amorphous In-Ga-O with In:Ga = 1:1, H atom (neighbours Ga at 1.56 Å (which has 3 O), Ga at 2.08 Å (4 O); nearest O at 2.39 and 2.51 Å) at an O vacancy holding one H (charge +1; as H on metal; the missing O was bonded to 2 In and 2 Ga; nearest metals In at 2.2 Å, Ga at 2.4 Å, Ga at 2.4 Å, In at 2.8 Å and Ga at 3.4 Å) by DFT-r2SCAN (remark: such values missed their lab check, which had only other elements; a learned potential made the glass) => quadrupole coupling C_Q of ²H 0.076 MHz, field-gradient asymmetry η 0.20
amorphous InGaZnO4 generated with a cooling rate of 3 K/ps, H atom (of a hydroxyl; nearest O at 0.988 and 1.77 Å; its O has Zn at 1.97 Å (which has 4 O), Zn at 2.05 Å (4 O), In at 2.23 Å (6 O)) at interstitial H (charge +1; as a hydroxyl; nearest metals In at 2.3 Å, Zn at 2.4 Å, Zn at 2.4 Å, Ga at 2.7 Å and In at 2.8 Å) by HSE06 on r2SCAN geometries (remark: such values missed their lab check, which had only other elements; a learned potential made the glass; includes a lasting rearrangement of the glass) => quadrupole coupling C_Q of ²H 0.226 MHz, field-gradient asymmetry η 0.01
amorphous In-Ga-Zn-O (In:Ga:Zn = 3:1:2), H atom (of a hydroxyl; nearest O at 0.981 and 2.01 Å; its O has In at 2.17 Å (which has 6 O), In at 2.19 Å (5 O)) at interstitial H (charge -1; as a hydroxyl; nearest metals In at 2.6 Å, In at 2.7 Å, In at 3.0 Å, In at 3.0 Å and In at 3.1 Å) by LAK on r2SCAN geometries (remark: such values missed their lab check, which had only other elements; a learned potential made the glass; the structure isn't a minimum in HSE06; it may ionize in a larger cell; metals trap two of the electrons, and in HSE06 such forms are almost never as stable as charge +1; includes a lasting rearrangement of the glass) => quadrupole coupling C_Q of ²H 0.249 MHz, field-gradient asymmetry η 0.03
amorphous Ga-Zn-O with Ga:Zn = 2:1, H atom (neighbours Ga at 1.57 Å (which has 3 O), Zn at 1.88 Å (4 O); nearest O at 2.61 and 2.62 Å) at an O vacancy holding one H (charge +1; as H on metal; the missing O was bonded to 2 Ga and 1 Zn; nearest metals Ga at 1.8 Å, Zn at 2.0 Å, Ga at 2.5 Å, Zn at 3.1 Å and Ga at 3.3 Å) by DFT-r2SCAN (remark: such values missed their lab check, which had only other elements; a learned potential made the glass) => quadrupole coupling C_Q of ²H 0.095 MHz, field-gradient asymmetry η 0.04
amorphous In-Ga-Zn-O (In:Ga:Zn = 1:2:1), H atom (of a hydroxyl; nearest O at 0.971 and 2.24 Å; its O has Ga at 1.90 Å (which has 4 O), Ga at 1.97 Å (5 O)) at interstitial H (charge +1; as a hydroxyl; nearest metals Ga at 2.4 Å, Ga at 2.4 Å, Zn at 2.4 Å, Ga at 2.7 Å and Zn at 2.8 Å) by HSE06 on r2SCAN geometries (remark: such values missed their lab check, which had only other elements; a learned potential made the glass) => quadrupole coupling C_Q of ²H 0.280 MHz, field-gradient asymmetry η 0.06
amorphous In-Ga-Zn oxide (In:Ga:Zn = 2:2:1), H atom (neighbours In at 1.89 Å (which has 5 O), In at 2.00 Å (5 O); nearest O at 2.52 and 2.55 Å) at interstitial H (charge -1; as H on metal; nearest metals In at 1.9 Å, In at 2.0 Å, Zn at 2.5 Å, Ga at 2.7 Å and Zn at 3.1 Å) by HSE06 on r2SCAN geometries (remark: such values missed their lab check, which had only other elements; a learned potential made the glass; usually not the lowest form at this charge; includes a lasting rearrangement of the glass) => quadrupole coupling C_Q of ²H 0.039 MHz, field-gradient asymmetry η 0.78
amorphous In-Ga-Zn oxide (In:Ga:Zn = 1:1:2), H atom (of a hydroxyl; nearest O at 0.996 and 1.70 Å; its O has Zn at 1.95 Å (which has 4 O), Zn at 2.13 Å (4 O), In at 2.22 Å (6 O)) at interstitial H (charge -1; as a hydroxyl; nearest metals Zn at 2.3 Å, Zn at 2.4 Å, In at 2.5 Å, Ga at 2.6 Å and Ga at 2.8 Å) by DFT-r2SCAN (remark: such values missed their lab check, which had only other elements; a learned potential made the glass; it may ionize in a larger cell; metals trap two of the electrons, and in HSE06 such forms are almost never as stable as charge +1) => quadrupole coupling C_Q of ²H 0.199 MHz, field-gradient asymmetry η 0.06
amorphous In-Ga-Zn-O (In:Ga:Zn = 1:3:6), H atom (of a hydroxyl; nearest O at 0.965 and 2.64 Å; its O has Ga at 1.89 Å (which has 4 O), Zn at 2.06 Å (4 O)) at interstitial H (charge +1; as a hydroxyl; nearest metals Ga at 2.4 Å, Zn at 2.6 Å, Zn at 2.7 Å, Zn at 2.8 Å and Ga at 3.2 Å) by DFT-r2SCAN (remark: such values missed their lab check, which had only other elements; a learned potential made the glass) => quadrupole coupling C_Q of ²H 0.306 MHz, field-gradient asymmetry η 0.07
amorphous In-Ga-Zn-O (In:Ga:Zn = 1:3:2), H atom (neighbours Zn at 1.78 Å (which has 4 O), In at 1.91 Å (5 O); nearest O at 2.45 and 2.58 Å) at interstitial H (charge -1; as H on metal; nearest metals Zn at 1.8 Å, In at 1.9 Å, Ga at 2.7 Å, In at 3.2 Å and Ga at 3.2 Å) by DFT-r2SCAN (remark: such values missed their lab check, which had only other elements; a learned potential made the glass; usually not the lowest form at this charge) => quadrupole coupling C_Q of ²H 0.035 MHz, field-gradient asymmetry η 0.69
In2O3 in the amorphous phase, H atom (neighbours In at 1.89 Å (which has 5 O), In at 2.04 Å (5 O); nearest O at 2.60 and 2.61 Å) at interstitial H (charge -1; as H on metal; nearest metals In at 1.9 Å, In at 2.0 Å, In at 2.9 Å, In at 3.1 Å and In at 3.1 Å) by DFT-r2SCAN (remark: such values missed their lab check, which had only other elements; a learned potential made the glass; usually not the lowest form at this charge) => quadrupole coupling C_Q of ²H 0.035 MHz, field-gradient asymmetry η 0.69
amorphous In-Ga-Zn-O (In:Ga:Zn = 4:2:3), H atom (neighbours In at 1.77 Å (which has 4 O), In at 1.86 Å (4 O); nearest O at 2.50 and 2.83 Å; H at 2.21 Å) at an O vacancy holding two H (charge 0; as two H on metals; the missing O was bonded to 3 In; nearest metals In at 2.0 Å, In at 2.2 Å, In at 2.3 Å, Ga at 3.0 Å and Zn at 3.1 Å) by HSE06 on r2SCAN geometries (remark: such values missed their lab check, which had only other elements; a learned potential made the glass) => quadrupole coupling C_Q of ²H 0.095 MHz, field-gradient asymmetry η 0.08
amorphous In-Zn oxide (In:Zn = 5:1), H atom (neighbours In at 1.87 Å (which has 5 O), In at 1.92 Å (4 O); nearest O at 2.61 and 2.65 Å) at interstitial H (charge -1; as H on metal; nearest metals In at 1.9 Å, In at 1.9 Å, Zn at 2.8 Å, Zn at 2.9 Å and In at 3.1 Å) by DFT-r2SCAN (remark: such values missed their lab check, which had only other elements; a learned potential made the glass; usually not the lowest form at this charge; includes a lasting rearrangement of the glass) => quadrupole coupling C_Q of ²H 0.071 MHz, field-gradient asymmetry η 0.03